Calculated properties

compound, symmetry, method, bulk modulus [GPa]
InCo4CuSe8, F-43m, r2SCAN, 93